Computed values

crystal  symmetry  case  functional  remark  result
VTi$_2$Se$_4$Te$_2$  No. 12  -  r2SCAN+rVV10  -  DOS within ~0.2 eV of E$_F$ 0.450 states/eV per atom; degree of spin polarisation around E$_F$ 61.61 %; highest spin moment of any atom 1.616 Bohr magnetons
WRu$_2$Cu  No. 123  lattice parameters set to WPt$_2$Cu values  PBEsol  -  DOS within ~0.2 eV of E$_F$ 1.270 states/eV per atom; intraband plasma frequency ω$_p$ (isotropic average) 6.270 eV; unscreened plasma energy in the basal plane 6.827 eV; Drude ħω_p (c-axis component) 4.971 eV; direction-averaged ρλ 5.722 10⁻¹⁶ Ω m²; basal-plane resistivity scaling figure of merit (ρ$_{0λ}$) 4.996 10⁻¹⁶ Ω m²
YPd$_4$Ag  No. 216  -  HISS  -  DOS within ~0.2 eV of E$_F$ 0.578 states/eV per atom
NbWS$_3$Te  No. 156  -  AM05+SOC  -  DOS within ~0.2 eV of E$_F$ 0.547 states/eV per atom
A15 Nb$_3$Au  -  +0.5% equibiaxial strain in (110)  r2SCAN  -  DOS within ~0.2 eV of E$_F$ 1.412 states/eV per atom; strain energy E$_s$ 0.731 meV per atom; mean in-plane stress (negative in compression) 1.302 GPa
MgHfCoGa  No. 216  lattice parameters set to MgHfRhGa values  HSE06  -  DOS within ~0.2 eV of E$_F$ 0.240 states/eV per atom; degree of spin polarisation around E$_F$ -28.45 %; highest spin moment of any atom 1.927 Bohr magnetons
Pd$_2$Cu$_2$Zn  No. 139  lattice parameters set to Pd$_2$Au$_2$Zn values  PBEsol  -  DOS within ~0.2 eV of E$_F$ 0.333 states/eV per atom
Y2Cu2In  Immm  on the lattice of Y2Ir2In  PBEsol  -  DOS within ~0.2 eV of E$_F$ 0.780 states/eV per atom; intraband plasma frequency ω$_p$ (isotropic average) 3.933 eV; direction-averaged ρλ 14.41 10⁻¹⁶ Ω m²
La$_2$InGe$_3$Al$_4$  No. 38  -  r2SCAN  -  DOS within ~0.2 eV of E$_F$ 0.388 states/eV per atom; isotropic shear modulus μ (Hill approximation) 15.42 GPa; E$_{VRH}$ 42.97 GPa; ν$_H$ 0.394; longitudinal wave speed c$_L$ in a polycrystal 3.979 km s⁻¹; aggregate shear-wave velocity V$_S$ 1.667 km s⁻¹
BaAuCuZn  No. 160  -  r2SCAN+SOC  -  DOS within ~0.2 eV of E$_F$ 0.496 states/eV per atom; Fermi-surface average of v$_F$ 5.830 10⁵ m/s
L21 NbRu$_2$Al  -  uniaxial strain ε = +1% along [111]  LDA  -  DOS within ~0.2 eV of E$_F$ 0.080 states/eV per atom
WMoPt$_2$  No. 123  -  r2SCAN  -  DOS within ~0.2 eV of E$_F$ 0.748 states/eV per atom; Fermi-surface average of v$_F$ 3.329 10⁵ m/s; intraband plasma frequency ω$_p$ (isotropic average) 4.966 eV; unscreened plasma energy in the basal plane 4.654 eV; Drude ħω_p (c-axis component) 5.538 eV; direction-averaged ρλ 10.70 10⁻¹⁶ Ω m²
TiVCo$_2$Bi$_2$  No. 115  -  r2SCAN+rVV10  doubtful  DOS within ~0.2 eV of E$_F$ 0.394 states/eV per atom; degree of spin polarisation around E$_F$ 99.32 %; highest spin moment of any atom 1.923 Bohr magnetons
Nb$_4$PdAg  No. 65  -  LDA  -  DOS within ~0.2 eV of E$_F$ 0.551 states/eV per atom
La2Rh6BC  Fm-3m  on the lattice of Sm2Rh6BC  PBEsol+SOC  -  DOS within ~0.2 eV of E$_F$ 0.505 states/eV per atom
Nb$_3$IrNi$_2$  No. 123  -  vdW-DF2  -  DOS within ~0.2 eV of E$_F$ 1.029 states/eV per atom